Calculated properties

DFT-LDA run on Zn2MgCa3N2P2 (space group Pm, no. 6) finished: computed energy band gap = 0.70 eV
OFR2 run on AlCu7 (space group I4/mmm, no. 139) finished: computed energy band gap = 0.00 eV
PBEsol+DMFT run on AlCo (space group Pnma) finished: computed energy band gap = 0.00 eV; vs expt.: AlCo (Pm-3m): band gap = 0 eV (metallic, no gap)
DFT-LDA run on beta-molybdenum monoboride (space group Cmcm, no. 63), +1.6% uniaxial strain along [010] finished: computed energy band gap = 0.00 eV; vs expt.: unstrained MoB (β, Cmcm): band gap = 0 eV (metallic, no gap)
BEEF-vdW run on PtTaCl6 (space group C2/m) finished: computed energy band gap = 0.00 eV
TPSSh run on MnAt2 (space group C2/m, no. 12) finished: computed energy band gap = 2.42 eV
evGW0@r2SCAN run on sodium pyrosilicate (space group P2/c, no. 13), on the lattice of Ag6Si2O7 finished: computed energy band gap = 6.20 eV
HSE06 hybrid DFT run on In4AlN5 (space group Cm) finished: computed energy band gap = 1.11 eV